Simulation summary

[r2SCAN] Ba₂Ge₃Pd₄Sb (space group P-4m2, #115): perceptual lightness L* = 81, a* (CIELAB colour) = -3, CIE b* = 23, CIELAB chroma C* = 23
[r2SCAN] CaGa₃Ir₂ (space group Cmcm, #63): perceptual lightness L* = 78, a* (CIELAB colour) = 0.00, CIE b* = 12, CIELAB chroma C* = 12
[r2SCAN] La3Ga2Sn3 (space group Cmcm): perceptual lightness L* = 78, a* (CIELAB colour) = 0.00, CIE b* = 3, CIELAB chroma C* = 3
[r2SCAN] IrLa₅Sn₂ (space group Pbam, #55): perceptual lightness L* = 73, a* (CIELAB colour) = 0.00, CIE b* = 4, CIELAB chroma C* = 4
[r2SCAN] Cu3CrS4 (space group P-43m): perceptual lightness L* = 64, a* (CIELAB colour) = -7, CIE b* = -4, CIELAB chroma C* = 8
[r2SCAN] Mo₈TaTi₃ (space group Immm, #71): perceptual lightness L* = 81, a* (CIELAB colour) = 1, CIE b* = -1, CIELAB chroma C* = 1
[r2SCAN] ordered AgGa₁.₅Al₁.₅ (space group C2/m, #12): perceptual lightness L* = 92, a* (CIELAB colour) = 1, CIE b* = -1, CIELAB chroma C* = 1
[r2SCAN] AuCa₄Rh (space group P4/mmm, #123): perceptual lightness L* = 83, a* (CIELAB colour) = 3, CIE b* = 8, CIELAB chroma C* = 9
[r2SCAN] C₂MoY₂ (space group P4₂/mnm, #136): perceptual lightness L* = 70, a* (CIELAB colour) = 6, CIE b* = 1, CIELAB chroma C* = 6
[r2SCAN] Ni₄Ti₃Zn₂ (space group P-3m1, #164): perceptual lightness L* = 78, a* (CIELAB colour) = -1, CIE b* = -4, CIELAB chroma C* = 4
[r²SCAN+rVV10] Sr2IrGa (space group R3m): perceptual lightness L* = 74, a* (CIELAB colour) = -5, CIE b* = -6, CIELAB chroma C* = 7
[r2SCAN] HfPd14In (space group P4/mmm): perceptual lightness L* = 81, a* (CIELAB colour) = 2, CIE b* = 2, CIELAB chroma C* = 3
[r2SCAN] CaSn4 (space group Imma): perceptual lightness L* = 90, a* (CIELAB colour) = 0.00, CIE b* = 1, CIELAB chroma C* = 1
[r2SCAN] BaZnIn2Sn (space group I4mm): perceptual lightness L* = 82, a* (CIELAB colour) = 1, CIE b* = -3, CIELAB chroma C* = 3
[r2SCAN] AuInPd₃ (space group Cmcm, #63): perceptual lightness L* = 80, a* (CIELAB colour) = 1, CIE b* = 5, CIELAB chroma C* = 5
[r²SCAN+rVV10] In₂Se (space group C2/m, #12): perceptual lightness L* = 79, a* (CIELAB colour) = -3, CIE b* = -4, CIELAB chroma C* = 5